Calculated properties

ordered In0.5Ga1.5BP3 (P-4m2); DFT (PBEsol); mean electron effective mass 0.27 m_e
rock salt baria (Fm-3m), under an applied pressure of 1 GPa; revTPSS; mean electron effective mass 0.46 m_e; vs experiment: BaO (phase not stated) at ambient pressure: electron mass 0.86 m_e (500 to 700 K, polaron, Hall mobility)
WMoS4, sheet, +1.5% biaxial strain in its plane; DFT (PBEsol); mean electron effective mass 0.36 m_e
K3Cl2I (P-6m2), under an applied pressure of 6 GPa; DFT (PBE); mean electron effective mass 0.44 m_e
ordered Sn0.125Si0.875C (P3m1); GFN1-xTB (tight binding); mean electron effective mass 0.85 m_e
ordered Hf0.5Zr0.5Si0.5Ge0.5Te4, 2D slab, uniaxial ε = -1% along the shortest lattice translation; r2SCAN meta-GGA; mean electron effective mass 0.41 m_e
WMo3S4Se4 (Pm), -1% biaxial strain in the (001) plane; GFN1-xTB (tight binding) (remark: doubtful: it relaxed to a cell whose proportions differ from the given one's by over 8%); mean electron effective mass 0.92 m_e
Hf2N2O (Cmcm), in the Ti2N2O lattice; r2SCAN meta-GGA (remark: doubtful); mean electron effective mass 0.26 m_e
ZnSiO3 (zinc metasilicate) (Ibam), uniaxial strain ε = -1% along [010]; DFT (PBEsol); mean electron effective mass 0.46 m_e
H4MnO2Br2 (C2/m), uniaxial strain ε = +2% along [010]; DFT (PBEsol) (remark: not the ground state; doubtful); mean electron effective mass 1.96 m_e
ordered Ga0.5Al0.5P0.5Sb0.5 (Pmm2); PBE+D3 (remark: doubtful: the gap is so narrow that the bands may be inverted); mean electron effective mass 0.15 m_e
YSc2AlN4 (Cm), -0.75% biaxial strain in the (100) plane; DFT-LDA (remark: doubtful: the gap is so narrow that the bands may be inverted); mean electron effective mass 0.25 m_e
TaNbO5 (Pmc2_1), -0.75% equibiaxial strain in (001); r2SCAN meta-GGA; mean electron effective mass 0.79 m_e
LiAg3O2 (Ibam), shear strain of +2.25% between the [010] and [001] directions; DFT (PBEsol); mean electron effective mass 1.71 m_e
CaZn3O4 (P3m1); DFT (PBE); mean electron effective mass 0.28 m_e
MgZn2O3 (Imm2), +2% axial strain along [010] at fixed cross-section; DFT (PBE); mean electron effective mass 0.22 m_e